Calculations on the gas-phase dissociative electron attachment e⁻ + nPrSH → CH3CH2CH2S + H⁻ (parent molecule: 1-propanethiol) with ωB97M-V//ωB97X-D3(BJ) (remark: not checked against measurements) yield a thermochemical threshold E_th(0 K) of 2.90 eV.
With B2GP-PLYP-D3(BJ)//ωB97X-D3(BJ), we obtain for the gas-phase dissociative electron attachment e⁻ + SnMe(OH)2 → Sn(OH)2⁻ + CH3 (remark: not checked against measurements) a thermochemical threshold E_th(0 K) of 0.20 eV.